Simulation summary

Compound, System, Functional, Remark, "Metal polar displacement (armchair, s = 0.06 Å) [Å]", "Metal polar displacement (armchair, s = 0.15 Å) [Å]", "Metal polar displacement (armchair, s = 0.22 Å) [Å]", "Metal polar displacement (armchair, s = 0.31 Å) [Å]", "Metal polar displacement (armchair, s = 0.37 Å) [Å]"
"2D SnTe (monolayer, SnS prototype)", "at +1% biaxial strain, uniform polarization reversal at fixed lattice, s is the path length over all atoms", r2SCAN+rVV10, not checked against measurements, 0.24, 0.18, 0.13, 0.05, 0.00